| crystal | symmetry | system | theory | remark | result |
|---|---|---|---|---|---|
| SnCoRu2 | Fm-3m | Mn atom occupying a Ru lattice site, 1/16 substitution | PBE | - | density of states within about 0.4 eV of the Fermi energy 1.329 states/eV per atom; spin polarisation of the electronic states near the Fermi level -34.98 %; largest local spin magnetic moment μ_spin 3.201 μB |
| Ni3Hf (0001) | P6_3/mmc | 8.6 Å thick layer | RPBE | doubtful | density of states within about 0.2 eV of the Fermi energy 0.623 states/eV per atom |
| Pb3Sn2S4Se | R3m | - | PBE | - | volume 26.8 A^3/atom |
| InGa3AlN5 | Cm | - | PBE | - | calculated largest Eg near the Fermi energy 1.240 eV; calculated HOMO-LUMO energy gap ΔEHL 1.240 eV |